First-principles data

According to r²SCAN+rVV10, Yb3SbIBr2 (space group P4/mmm, No. 123) has a calculated band-gap energy (incl. SOC) of 0.00 eV.